Calculated properties

According to r2SCAN+rVV10, Mo(CO)6 on the clean rutile SnO2(110) surface (coverage 0.78 per nm², intact) (remark: not checked against measurements; depends on the slab's thickness) has an adsorption energy, negative when adsorption is favourable of -1.15 eV. At the HSE06 on r2SCAN geometries level, an In atom (bonded to 6 O; 2.68 Å from the defect) (the lower in coupling of 2 such) at interstitial H (charge +1; as a hydroxyl; nearest metals In at 2.6 Å, In at 2.7 Å, In at 2.7 Å, In at 3.0 Å and In at 3.1 Å) in amorphous 4:1:1 indium-gallium-zinc oxide (remark: such values missed their lab check, which had only other elements; a learned potential made the glass) shows a ¹¹⁵In quadrupole coupling C_Q (eQV_zz/h) of -209 MHz.